| compound | system | theory | remark | ⁶⁷Zn quadrupole coupling C_Q (eQV_zz/h) [MHz] |
|---|---|---|---|---|
| InGaZnO₄ in the amorphous phase | Zn atom (bonded to 4 O; to 5 O without the defect; 2.42 Å from the defect) at an O vacancy (charge 0; the missing O was bonded to 1 In, 1 Ga and 1 Zn; nearest metals Ga at 1.8 Å, In at 2.1 Å, Zn at 2.4 Å, Ga at 2.8 Å and Ga at 3.2 Å) | LAK on r2SCAN geometries | such values missed their lab check; a learned potential made the glass; it may ionize in a larger cell | 42.4 |